AlF₆InNa₂ in R3 by r²SCAN => hole mass (in the ab plane) 4.2 m_e, hole mass (along c) 24 m_e
Br₈In₃MgNa₃ in R3̄m by r2SCAN+rVV10 => hole mass (in the ab plane) 2.5 m_e, hole mass (along c) 0.32 m_e